Computed values

When titanite-type CaAlTaO5 is calculated with r2SCAN, the K_0 is 121 GPa. We ran r2SCAN+rVV10 on magnesium mercury cadmium sulfide (MgHgCd2S4) in I-42m, No. 121 and found that its formation energy per atom is -0.85 eV per atom. We ran r2SCAN+rVV10 on bismuth gallium telluride (BiGaTe) in Pnma, No. 62 and found that its K_0 is 29 GPa. When CdGeN2 in Pna21 is calculated with HSE06 (remark: or more), the smallest HSE06-calculated vertical energy difference between the electron band and the next band near the CB edge is 3 eV.